Computed values

## unsupported 6-cation-layer HfO₂ (1̄11) slab cleaved from the monoclinic P21/c phase, bare, doped with 1 La for Hf and 1 F for O per 44 Å² cell, dopants in the middle layers
r²SCAN+rVV10 results
remark: not checked against measurements
effective coordination number averaged over La sites: 6.8
average nearest-neighbor bond length of La: 2.344 Å
average Bader charge of La: 2.15 e
mean number of cations bound to F: 3
average nearest-neighbor bond length of F: 2.230 Å
average Bader charge of F: -0.78 e